formula, system, method, remark, shortest bond length W-W [Å], longest bond length W-W [Å], bond length W-N (to the adsorbate) [Å]
bare W(110), "surface W atom (bonded to 10 W, and to N of the adsorbate; 0.1 Å above the adsorbate-free surface's top heavy atom; one of 2 alike) beside intact adsorbed NO, coverage 0.88 per nm²", r2SCAN+rVV10, "at best metastable, as a reacted form is lower", 2.68, 3.20, 2.04